Computed values

crystal & symmetry & case & theory & remark & result \\
\hline
MgAg2Cu & I-4m2 & - & LDA & - & DOS within ~0.2 eV of E$_F$ 0.288 states/eV per atom; average Fermi velocity 12.51 10⁵ m/s \\
Mo$_4$W$_4$Nb$_3$(110) surface & C2/m & 8.9-Å-thick slab & r²SCAN+D3(BJ) & - & E$_{vac}$ − E$_F$ 4.40 eV \\
CoTiP & Pnma & - & r²SCAN+rVV10 & - & DOS within ~0.4 eV of E$_F$ 0.414 states/eV per atom \\
Ga$_6$InN$_7$ & R3 & - & DD-PBE0 & - & calculated widest gap in the density of states around E$_F$ 2.423 eV; calculated gap between the highest occupied and lowest unoccupied levels 2.423 eV \\
ordered Mg$_{0.25}$Zn$_{0.75}$S & Cm & Al$_{Zn}$ (site 1 of 3), on 1 of 12 sublattice sites & r²SCAN+D4 & - & ΔE$_{sub}$ 1.39 eV \\
K2NaNbSe4 & I-42m & (100) surface, 4.0 Å film & HISS & - & electron affinity 3.36 eV \\
SiC (silicon carbide) & R3m & isolated sheet, number of layers: 1 & r²SCAN+rVV10 & - & hole effective mass (harmonic mean over directions) 0.480 mₑ \\
Mg$_2$Si (magnesium silicide) & Fm$\bar{3}$m & Se$_{Si}$, on 1 of 16 sublattice sites & SCAN & doubtful & net magnetic moment of the simulation cell (spin only) 0.181 μ_B; maximum atom-resolved spin moment 0.002 μ_B \\
MoWTa$_2$O$_{11}$ & R3m & isolated sheet, 2-layer & LDA & doubtful & electron affinity 6.52 eV \\
In$_2$Hf$_6$N(0001) surface & P$\bar{3}$m1 & 20.4-Å-thick slab & LDA & - & DOS within ~0.2 eV of E$_F$ 1.150 states/eV per atom \\
Pt$_3$Co(11$\bar{2}$0) surface & R$\bar{3}$m & 5.4-Å-thick slab & PBEsol & - & DOS within ~0.2 eV of E$_F$ 1.414 states/eV per atom; near-E$_F$ spin polarization -18.41 %; maximum atom-resolved spin moment 2.124 μ_B \\
VTiC(110) surface & I$\bar{4}$2d & 9.7-Å-thick slab & PBEsol & - & specific surface energy 3.26 J/m^2 \\